Relaxed structures from a DFT study of interstitial Ru at the Frank partial of interstitial type in Si (Fd-3m)

They can include metastable forms and reference structures, such as a clean host or a free molecule. Learned potentials proposed many of the starting structures, and made any amorphous part.

The defect in the dipole's cell (RuSi624), relaxed in r2SCAN:
625
Lattice="20.0514 -20.3168 -0.0005 20.2121 20.3168 -0.0013 0 0 15.3992" pbc="T T T"
Si 25.358 -12.392 0.017
Si 25.376 -10.048 0.049
Si 18.655 -9.753 0.02
Si 14.12 -9.156 0.01
Si 20.903 -9.006 0.036
Si 14.137 -6.765 0.045
Si 25.569 6.787 0.027
Si 18.8 9.017 0.033
Si 21.047 9.769 0.012
Si 14.339 12.385 0.024
Si 27.661 -9.518 0.089
Si 27.661 -7.134 0.097
Si 20.928 -6.655 0.07
Si 29.928 -6.557 0.104
Si 23.206 -5.968 0.084
Si 16.373 -5.895 0.064
Si 29.962 -4.16 0.118
Si 23.256 -3.592 0.116
Si 16.388 -3.516 0.111
Si 25.543 -2.886 0.128
Si 11.799 -2.811 0.119
Si 18.669 -2.738 0.113
Si 21.049 2.748 0.106
Si 27.916 2.818 0.083
Si 23.331 3.527 0.088
Si 16.454 3.599 0.127
Si 23.336 5.909 0.051
Si 16.497 5.975 0.09
Si 9.776 6.556 0.125
Si 18.776 6.666 0.067
Si 12.041 7.135 0.11
Si 12.039 9.516 0.09
Si 14.325 10.043 0.056
Si 25.551 -0.464 0.214
Si 18.725 -0.366 0.171
Si 21.007 0.375 0.157
Si 14.166 2.89 0.158
Si 9.755 4.16 0.173
Si 27.832 0.276 0.302
Si 14.173 0.47 0.271
Si 11.911 -0.297 0.424
Si 8.281 -1.337 1.478
Si 31.426 1.389 1.545
Si 5.991 -1.135 1.609
Si 33.753 -1.101 1.745
Si 5.936 1.126 1.666
Si 33.704 1.161 1.675
Si 22.068 18.349 1.745
Si 19.754 -19.148 1.784
Si 6.383 -4.761 1.844
Si 8.501 -3.631 1.843
Si 35.852 -1.947 1.782
Si 3.823 1.953 1.756
Si 37.827 1.983 1.785
Si 22.131 16.008 1.842
Si 19.919 19.157 1.771
Si 24.113 -16.064 1.877
Si 17.566 -15.991 1.859
Si 19.759 -15.201 1.869
Si 26.441 -13.254 1.941
Si 13.089 -13.192 1.881
Si 19.758 -12.87 1.906
Si 15.271 -12.221 1.899
Si 21.992 -12.143 1.922
Si 15.278 -9.866 1.931
Si 10.809 -9.563 1.899
Si 17.506 -9.013 1.948
Si 10.856 -7.186 1.892
Si 33.336 -4.734 1.896
Si 35.63 -4.248 1.878
Si 31.201 3.684 1.859
Si 6.358 4.737 1.899
Si 33.319 4.801 1.861
Si 28.835 7.234 1.899
Si 22.196 9.03 1.939
Si 28.884 9.609 1.898
Si 24.423 9.891 1.918
Si 17.706 12.15 1.92
Si 24.429 12.249 1.886
Si 19.939 12.882 1.899
Si 26.61 13.231 1.868
Si 13.253 13.255 1.942
Si 19.94 15.213 1.863
Si 28.741 -10.443 2.017
Si 22.015 -9.807 1.958
Si 24.29 -9.181 1.976
Si 31.002 -7.499 2.017
Si 24.314 -6.817 2.005
Si 17.523 -6.652 1.985
Si 26.594 -6.2 2.024
Si 12.979 -6.027 1.972
Si 19.786 -5.88 1.998
Si 26.637 -3.791 2.046
Si 12.969 -3.592 2.034
Si 19.82 -3.516 2.035
Si 22.109 -2.788 2.043
Si 15.231 -2.736 2.042
Si 24.48 2.747 2.022
Si 19.889 3.526 2.028
Si 26.74 3.606 1.999
Si 19.919 5.89 1.994
Si 26.724 6.048 1.955
Si 13.109 6.199 2.037
Si 22.181 6.667 1.972
Si 15.39 6.818 2.013
Si 8.694 7.494 2.033
Si 15.413 9.18 1.981
Si 17.687 9.814 1.956
Si 10.957 10.438 2.016
Si 28.919 -3.155 2.08
Si 22.143 -0.411 2.09
Si 24.414 0.35 2.118
Si 17.575 0.419 2.102
Si 17.6 2.795 2.052
Si 10.79 3.152 2.132
Si 13.071 3.794 2.075
Si 15.307 -0.342 2.165
Si 28.846 -0.71 2.344
Si 10.872 0.715 2.425
Si 8.818 -0.068 3.337
Si 30.854 0.084 3.372
Si 5.01 -1.923 3.558
Si 32.526 -1.58 3.646
Si 7.145 1.596 3.581
Si 34.652 1.947 3.626
Si 20.743 -18.346 3.722
Si 2.849 -1.16 3.67
Si 36.837 -1.142 3.71
Si 2.83 1.153 3.689
Si 36.803 1.172 3.693
Si 18.92 18.354 3.712
Si 20.829 -16.003 3.791
Si 23.045 -15.265 3.805
Si 16.469 -15.224 3.788
Si 23.078 -12.951 3.844
Si 16.434 -12.902 3.821
Si 18.646 -12.097 3.834
Si 11.957 -10.225 3.824
Si 9.706 -6.532 3.806
Si 5.18 -4.212 3.761
Si 9.726 -4.144 3.791
Si 32.25 -3.876 3.816
Si 7.442 3.88 3.82
Si 29.967 4.181 3.797
Si 34.513 4.24 3.781
Si 29.988 6.571 3.808
Si 32.125 7.728 3.807
Si 25.579 9.185 3.845
Si 27.736 10.263 3.82
Si 21.05 12.11 3.827
Si 27.781 12.626 3.799
Si 23.261 12.921 3.809
Si 16.615 12.954 3.843
Si 23.227 15.244 3.772
Si 16.648 15.269 3.803
Si 18.862 16.01 3.783
Si 25.357 -12.395 3.867
Si 25.374 -10.052 3.899
Si 18.652 -9.756 3.87
Si 27.659 -9.525 3.939
Si 14.118 -9.16 3.858
Si 20.901 -9.009 3.885
Si 27.655 -7.143 3.947
Si 14.135 -6.769 3.894
Si 20.926 -6.658 3.919
Si 23.205 -5.972 3.933
Si 16.37 -5.898 3.914
Si 27.9 2.83 3.938
Si 23.316 3.531 3.938
Si 23.329 5.912 3.901
Si 16.499 5.973 3.94
Si 18.777 6.665 3.917
Si 25.561 6.792 3.874
Si 18.801 9.016 3.883
Si 12.04 9.514 3.936
Si 21.048 9.768 3.862
Si 14.323 10.049 3.901
Si 14.338 12.393 3.866
Si 29.92 -6.567 3.955
Si 29.936 -4.171 3.981
Si 23.25 -3.596 3.965
Si 16.384 -3.518 3.96
Si 25.539 -2.889 3.981
Si 11.8 -2.81 3.969
Si 18.663 -2.739 3.963
Si 18.71 -0.368 4.019
Si 20.984 0.376 4.002
Si 21.039 2.748 3.956
Si 14.168 2.89 4.008
Si 16.456 3.598 3.977
Si 9.756 4.16 4.022
Si 9.777 6.556 3.973
Si 12.042 7.134 3.957
Si 25.527 -0.466 4.075
Si 14.177 0.47 4.12
Si 27.789 0.306 4.191
Si 11.914 -0.296 4.273
Si 8.289 -1.337 5.325
Si 31.357 1.348 5.381
Si 6 -1.135 5.455
Si 5.95 1.126 5.515
Si 33.647 1.151 5.519
Si 19.713 -19.149 5.642
Si 35.819 -1.944 5.631
Si 33.71 -1.109 5.587
Si 3.84 1.955 5.606
Si 37.771 1.975 5.644
Si 22.054 18.351 5.611
Si 19.898 19.157 5.649
Si 24.115 -16.063 5.727
Si 17.556 -15.998 5.708
Si 19.752 -15.206 5.718
Si 13.08 -13.202 5.73
Si 15.264 -12.228 5.748
Si 10.808 -9.565 5.745
Si 10.855 -7.187 5.74
Si 6.384 -4.761 5.695
Si 33.336 -4.741 5.738
Si 35.627 -4.249 5.723
Si 8.502 -3.631 5.693
Si 31.185 3.656 5.7
Si 6.36 4.737 5.75
Si 33.305 4.788 5.71
Si 28.836 7.227 5.736
Si 28.885 9.605 5.741
Si 24.43 12.248 5.737
Si 19.938 12.882 5.75
Si 26.611 13.23 5.719
Si 19.939 15.215 5.71
Si 22.13 16.009 5.691
Si 26.441 -13.255 5.791
Si 19.752 -12.874 5.755
Si 21.987 -12.147 5.771
Si 15.274 -9.871 5.78
Si 22.01 -9.812 5.807
Si 24.285 -9.187 5.826
Si 17.502 -9.018 5.797
Si 17.519 -6.656 5.834
Si 12.978 -6.028 5.822
Si 19.781 -5.884 5.847
Si 26.719 3.622 5.843
Si 19.919 5.89 5.845
Si 26.716 6.058 5.802
Si 22.181 6.667 5.825
Si 22.196 9.03 5.79
Si 15.412 9.181 5.826
Si 17.686 9.815 5.806
Si 24.423 9.89 5.77
Si 17.704 12.151 5.771
Si 13.252 13.249 5.789
Si 28.741 -10.448 5.867
Si 31.002 -7.512 5.863
Si 24.307 -6.824 5.855
Si 26.588 -6.212 5.875
Si 26.624 -3.805 5.899
Si 12.968 -3.592 5.884
Si 19.814 -3.521 5.883
Si 28.906 -3.174 5.944
Si 22.101 -2.792 5.891
Si 15.23 -2.736 5.894
Si 22.108 -0.415 5.934
Si 24.463 2.749 5.871
Si 17.6 2.795 5.905
Si 19.889 3.526 5.882
Si 13.071 3.794 5.924
Si 13.109 6.201 5.887
Si 15.39 6.819 5.861
Si 8.694 7.491 5.883
Si 10.958 10.429 5.862
Si 15.306 -0.342 6.018
Si 17.574 0.419 5.957
Si 24.364 0.35 5.956
Si 10.791 3.153 5.981
Si 28.798 -0.726 6.188
Si 10.874 0.715 6.274
Si 8.822 -0.07 7.187
Si 30.794 0.049 7.236
Si 5.024 -1.924 7.404
Si 7.15 1.595 7.434
Si 32.491 -1.59 7.502
Si 2.868 -1.159 7.514
Si 2.837 1.154 7.528
Si 34.559 1.922 7.507
Si 20.751 -18.344 7.554
Si 20.828 -16.002 7.638
Si 16.461 -15.232 7.635
Si 5.179 -4.213 7.611
Si 9.726 -4.145 7.64
Si 36.752 -1.148 7.591
Si 36.734 1.166 7.558
Si 29.957 4.189 7.634
Si 34.503 4.225 7.627
Si 27.783 12.621 7.647
Si 23.225 15.242 7.62
Si 16.654 15.271 7.646
Si 18.862 16.011 7.63
Si 18.859 18.357 7.578
Si 23.045 -15.265 7.654
Si 23.076 -12.952 7.693
Si 16.426 -12.909 7.669
Si 25.356 -12.397 7.717
Si 18.64 -12.102 7.683
Si 11.955 -10.221 7.672
Si 25.371 -10.055 7.749
Si 18.647 -9.761 7.719
Si 14.118 -9.159 7.707
Si 20.896 -9.015 7.735
Si 14.135 -6.768 7.743
Si 9.706 -6.534 7.655
Si 32.26 -3.892 7.662
Si 7.444 3.88 7.671
Si 29.984 6.578 7.653
Si 25.565 6.79 7.731
Si 32.121 7.733 7.653
Si 18.8 9.016 7.733
Si 25.581 9.183 7.697
Si 21.047 9.768 7.712
Si 14.324 10.043 7.748
Si 27.739 10.257 7.668
Si 21.051 12.109 7.676
Si 14.337 12.384 7.712
Si 23.262 12.92 7.658
Si 16.612 12.955 7.693
Si 27.656 -9.531 7.788
Si 27.653 -7.152 7.797
Si 20.919 -6.664 7.769
Si 29.921 -6.588 7.797
Si 23.197 -5.98 7.783
Si 16.371 -5.897 7.764
Si 29.955 -4.204 7.824
Si 23.238 -3.605 7.814
Si 16.385 -3.518 7.811
Si 25.524 -2.911 7.834
Si 11.8 -2.81 7.819
Si 18.665 -2.739 7.815
Si 21.042 2.748 7.811
Si 27.874 2.854 7.779
Si 23.322 3.531 7.798
Si 16.454 3.6 7.828
Si 23.332 5.912 7.754
Si 16.497 5.975 7.79
Si 9.777 6.556 7.823
Si 18.776 6.665 7.768
Si 12.042 7.135 7.808
Si 12.039 9.515 7.788
Si 25.444 -0.488 7.905
Si 18.713 -0.367 7.875
Si 27.665 0.328 7.941
Si 20.988 0.376 7.864
Si 14.167 2.891 7.859
Si 9.757 4.161 7.872
Si 14.176 0.471 7.971
Si 11.914 -0.296 8.124
Si 8.292 -1.338 9.176
Si 6.003 -1.135 9.306
Si 31.205 1.373 9.25
Si 5.947 1.126 9.363
Si 33.531 1.132 9.416
Si 22.068 18.348 9.445
Si 19.732 -19.149 9.469
Si 6.384 -4.763 9.544
Si 8.502 -3.632 9.543
Si 35.694 -1.931 9.515
Si 33.532 -1.135 9.527
Si 3.837 1.955 9.451
Si 37.796 1.978 9.46
Si 31.188 3.696 9.541
Si 22.128 16.006 9.54
Si 19.918 19.156 9.473
Si 24.115 -16.063 9.576
Si 17.557 -15.996 9.554
Si 19.752 -15.205 9.567
Si 26.441 -13.255 9.641
Si 13.08 -13.187 9.578
Si 19.752 -12.874 9.604
Si 15.266 -12.223 9.597
Si 21.986 -12.148 9.621
Si 15.275 -9.866 9.63
Si 10.809 -9.565 9.596
Si 17.504 -9.015 9.647
Si 10.856 -7.187 9.59
Si 33.371 -4.769 9.567
Si 35.643 -4.248 9.568
Si 6.36 4.737 9.599
Si 33.313 4.806 9.55
Si 28.842 7.224 9.592
Si 22.196 9.03 9.64
Si 28.887 9.603 9.592
Si 24.423 9.89 9.62
Si 17.705 12.149 9.618
Si 24.43 12.248 9.587
Si 19.938 12.881 9.598
Si 13.249 13.229 9.637
Si 26.612 13.228 9.568
Si 19.935 15.213 9.559
Si 28.74 -10.447 9.718
Si 22.008 -9.814 9.657
Si 24.282 -9.192 9.676
Si 30.994 -7.506 9.723
Si 24.301 -6.831 9.704
Si 17.522 -6.654 9.685
Si 26.578 -6.224 9.722
Si 12.979 -6.027 9.671
Si 19.784 -5.882 9.698
Si 26.634 -3.823 9.746
Si 12.968 -3.592 9.734
Si 19.819 -3.518 9.736
Si 28.922 -3.206 9.747
Si 22.107 -2.79 9.746
Si 15.23 -2.736 9.744
Si 24.482 2.748 9.728
Si 19.888 3.527 9.733
Si 26.746 3.612 9.72
Si 19.919 5.891 9.696
Si 26.725 6.051 9.659
Si 13.109 6.201 9.737
Si 22.181 6.667 9.676
Si 15.39 6.82 9.712
Si 8.694 7.491 9.733
Si 15.411 9.183 9.678
Si 17.686 9.813 9.655
Si 10.956 10.433 9.716
Si 28.539 -0.81 9.82
Si 22.127 -0.413 9.796
Si 24.392 0.349 9.836
Si 17.573 0.42 9.809
Si 17.599 2.796 9.755
Si 10.791 3.153 9.832
Si 13.071 3.795 9.775
Si 15.306 -0.341 9.869
Si 10.874 0.716 10.125
Si 8.821 -0.068 11.038
Si 5.021 -1.925 11.252
Si 30.828 0.387 11.307
Si 7.147 1.596 11.283
Si 34.624 1.951 11.295
Si 20.748 -18.344 11.396
Si 2.864 -1.159 11.359
Si 36.799 -1.146 11.391
Si 2.834 1.154 11.374
Si 36.782 1.17 11.366
Si 18.893 18.354 11.395
Si 20.828 -16.002 11.486
Si 23.045 -15.264 11.503
Si 16.465 -15.223 11.483
Si 23.077 -12.951 11.543
Si 16.432 -12.9 11.518
Si 18.646 -12.096 11.532
Si 11.958 -10.217 11.524
Si 9.707 -6.535 11.506
Si 5.179 -4.213 11.46
Si 9.726 -4.145 11.491
Si 32.312 -3.986 11.511
Si 32.262 -1.647 11.452
Si 7.443 3.88 11.521
Si 29.999 4.199 11.507
Si 34.504 4.245 11.472
Si 29.996 6.583 11.511
Si 32.13 7.739 11.509
Si 25.582 9.183 11.547
Si 27.74 10.257 11.518
Si 21.05 12.109 11.525
Si 27.784 12.621 11.497
Si 23.262 12.921 11.508
Si 16.615 12.953 11.54
Si 23.224 15.242 11.47
Si 16.649 15.267 11.501
Si 18.86 16.01 11.481
Si 25.357 -12.396 11.567
Si 25.372 -10.054 11.6
Si 18.653 -9.754 11.569
Si 27.658 -9.528 11.64
Si 14.12 -9.156 11.558
Si 20.902 -9.007 11.585
Si 27.64 -7.147 11.65
Si 14.136 -6.765 11.593
Si 20.929 -6.655 11.619
Si 23.209 -5.968 11.633
Si 16.372 -5.896 11.614
Si 27.955 2.825 11.634
Si 23.325 3.529 11.646
Si 23.334 5.91 11.603
Si 16.497 5.975 11.64
Si 18.776 6.666 11.618
Si 25.567 6.79 11.581
Si 18.8 9.017 11.583
Si 12.039 9.516 11.639
Si 21.047 9.768 11.562
Si 14.324 10.046 11.602
Si 14.338 12.389 11.568
Si 29.901 -6.572 11.658
Si 29.994 -4.179 11.668
Si 23.265 -3.589 11.663
Si 16.386 -3.517 11.661
Si 25.56 -2.887 11.674
Si 11.799 -2.811 11.669
Si 18.666 -2.738 11.665
Ru 29.64 -1.52 11.667
Si 25.581 -0.463 11.749
Si 18.715 -0.367 11.725
Si 20.992 0.375 11.716
Si 21.045 2.748 11.66
Si 14.166 2.891 11.709
Si 16.454 3.6 11.678
Si 9.756 4.161 11.723
Si 9.777 6.557 11.674
Si 12.042 7.135 11.659
Si 14.175 0.47 11.822
Si 27.857 0.322 11.874
Si 11.912 -0.296 11.975
Si 8.289 -1.337 13.026
Si 6 -1.135 13.154
Si 5.944 1.126 13.212
Si 33.775 1.141 13.245
Si 31.532 1.515 13.231
Si 19.731 -19.147 13.315
Si 35.792 -1.947 13.312
Si 33.664 -1.128 13.252
Si 3.833 1.955 13.3
Si 37.796 1.981 13.303
Si 22.066 18.35 13.292
Si 19.915 19.157 13.314
Si 24.114 -16.063 13.425
Si 17.558 -15.993 13.402
Si 19.754 -15.203 13.415
Si 13.102 -13.161 13.434
Si 15.282 -12.206 13.45
Si 10.81 -9.564 13.448
Si 10.856 -7.187 13.441
Si 6.383 -4.763 13.394
Si 35.646 -4.253 13.429
Si 8.501 -3.631 13.392
Si 31.226 3.784 13.44
Si 6.359 4.737 13.45
Si 33.346 4.843 13.417
Si 28.84 7.227 13.443
Si 28.887 9.604 13.444
Si 24.43 12.248 13.436
Si 19.938 12.882 13.447
Si 26.612 13.229 13.418
Si 19.936 15.213 13.409
Si 22.128 16.008 13.389
Si 26.441 -13.254 13.491
Si 19.755 -12.871 13.453
Si 21.99 -12.144 13.47
Si 15.283 -9.855 13.481
Si 22.014 -9.808 13.507
Si 24.289 -9.181 13.526
Si 17.511 -9.007 13.498
Si 17.526 -6.648 13.534
Si 12.979 -6.027 13.522
Si 19.789 -5.877 13.548
Si 33.364 -4.762 13.47
Si 26.759 3.602 13.546
Si 19.92 5.89 13.545
Si 26.728 6.045 13.504
Si 22.182 6.667 13.525
Si 22.197 9.03 13.489
Si 15.411 9.183 13.529
Si 17.686 9.814 13.505
Si 24.424 9.89 13.469
Si 17.705 12.15 13.468
Si 13.254 13.234 13.499
Si 28.742 -10.445 13.569
Si 30.999 -7.503 13.568
Si 24.312 -6.817 13.556
Si 26.59 -6.194 13.576
Si 26.643 -3.786 13.597
Si 12.969 -3.592 13.584
Si 19.825 -3.514 13.583
Si 28.924 -3.163 13.624
Si 22.116 -2.786 13.591
Si 15.231 -2.736 13.593
Si 22.154 -0.411 13.633
Si 24.495 2.745 13.567
Si 17.601 2.795 13.605
Si 19.89 3.527 13.581
Si 13.07 3.795 13.625
Si 13.108 6.201 13.587
Si 15.389 6.82 13.562
Si 8.694 7.493 13.584
Si 10.958 10.435 13.566
Si 15.307 -0.342 13.718
Si 24.433 0.347 13.659
Si 17.576 0.42 13.659
Si 10.79 3.153 13.682
Si 28.976 -0.726 13.893
Si 10.869 0.716 13.976
Si 8.814 -0.068 14.89
Si 30.91 0.131 14.988
Si 5.019 -1.923 15.101
Si 7.139 1.595 15.134
Si 20.744 -18.343 15.248
Si 32.553 -1.563 15.222
Si 2.861 -1.158 15.208
Si 36.814 -1.145 15.235
Si 2.83 1.155 15.225
Si 36.847 1.169 15.248
Si 34.71 1.951 15.185
Si 18.904 18.352 15.245
Si 20.828 -16.001 15.336
Si 16.478 -15.218 15.337
Si 5.178 -4.212 15.309
Si 9.725 -4.145 15.34
Si 34.526 4.244 15.332
Si 27.782 12.622 15.348
Si 23.224 15.243 15.319
Si 18.866 16.009 15.334
Si 23.045 -15.264 15.353
Si 16.44 -12.896 15.371
Si 23.079 -12.95 15.393
Si 18.651 -12.093 15.384
Si 11.957 -10.217 15.376
Si 9.706 -6.534 15.356
Si 32.268 -3.861 15.368
Si 7.441 3.879 15.371
Si 29.963 4.21 15.368
Si 29.983 6.591 15.369
Si 32.126 7.739 15.36
Si 25.582 9.181 15.396
Si 27.739 10.258 15.369
Si 21.05 12.11 15.375
Si 23.261 12.922 15.357
Si 16.615 12.953 15.392
Si 16.654 15.267 15.359
